Computed values

Compound	Space group	System	Method	Remark	Work function φ [eV]
SnGe2	Cmcm, orthorhombic	(001) surface, slab thickness 6.9 Å, H-passivated	r²SCAN+SOC	-	4.12
CrAl	Imma, orthorhombic	(110) surface, 3.7 Å thick film	GGA-PBEsol	-	4.25
NiCuAl3	-	(11-20) film, about 8 Å thick	GGA-PBEsol	-	4.31
Sr3Mg2Au3Sn	Amm2	(010) surface, 20.2 Å film	HSE12s	-	2.84
Ti6Co7	R-3m	(10-11) surface, 4.0 Å film	GGA-PBEsol	-	3.90
LaYNi4Sn2	P-6m2	(11-20) surface, 8.7 Å film	vdW-DF	-	3.44
YMnPdSi2	-	(100)-oriented slab, thickness ≈ 8 Å	HSE	doubtful	4.26
Ca2ScO3	Immm, orthorhombic	(001) surface, 19.7 Å thick film	MS0	-	3.48
Sc4Ag2InAl	R-3m, rhombohedral	(10-10) surface, 4.2 Å thick film	r²SCAN	-	3.58
PtCu2Al2	P3m1, trigonal	(11-20) surface, 8.1 Å thick film	r²SCAN-L	-	4.66
Ir2RhAl8	-	(001)-oriented slab, about 11 Å thick, orientation given in the ordered crystal's axes, with platinum in place of the outermost aluminum	SG4	-	5.04
HfPo	P63/mmc	(11-20) surface, 9.3 Å film	OFR2	-	3.63
NbCoGe	P63mc, hexagonal	(11-20) surface, 8.0 Å thick film	GGA-PBEsol	-	4.60
BaOsF6	R-3m, rhombohedral	(11-20) surface, 7.5 Å thick film	GGA-PBEsol	-	5.17
Fe2Pt3	Fdd2, orthorhombic	(100) surface, 4.6 Å thick film	GGA-PBEsol	-	5.37
SrRuGe3	P63/mmc, hexagonal	(11-20) surface, 12.3 Å thick film	HSE	-	4.08
Zr4AuGaN2	P-6m2	(11-20) surface, 8.1 Å film	r²SCAN	-	3.12
Ca5PdAu4	P4/mmm, tetragonal	(110) surface, 5.0 Å thick film	r²SCAN	-	2.61
CrPdP	P-62m	(10-10) surface, 10.9 Å film	GGA-PBEsol	-	4.36
RhPt2	-	(001)-oriented slab, approx. thickness 12 Å, Ni instead of the outermost Pt	r²SCAN	doubtful	4.79
Ta2NiGe	P21/m, monoclinic	(100) surface, 9.6 Å thick film	r²SCAN+rVV10	-	3.75
SrAu6Si	R-3m, rhombohedral	(10-10) surface, 7.7 Å thick film	r²SCAN	-	4.22
Ba5Ca	P-62m, hexagonal	(10-10) surface, 6.4 Å thick film	HSE	doubtful: the cells may differ in a second way, such as a distortion that only some of them made, so their differences needn't come from the stated change	2.35
TaNb2Mo3	Cmm2, orthorhombic	(100) surface, 9.6 Å thick film	rev-vdW-DF2	-	3.75
Sc3SbSe2	C2/c, monoclinic	(010) surface, 17.6 Å thick film	HSE	-	3.61
YbIr	Pm-3m, cubic	(110) surface, 13.9 Å thick film	HSEsol	-	3.54
MgSc3Ir2	P4/mmm, tetragonal	(110) surface, 6.6 Å thick film	GGA-PBEsol	-	3.72
Au3Sn2Ge2	C2/m, monoclinic	(001) surface, 12.5 Å thick film	HSE	-	4.51
Ag5Cu	-	(010)-oriented slab, ~8 Å slab cut parallel to the {11-20} planes of the hexagonal parent structure	HSE	-	4.03
Fe8Si	I4/mmm	(101) surface, 9.3 Å film	GGA-PBEsol	-	4.33
Sc2Rh6B	Fm-3m, cubic	(111) surface, 13.7 Å thick film	HSEsol	-	4.57
La3FeC3	Cmcm	(001) surface, 10.9 Å film	HSE	doubtful	2.97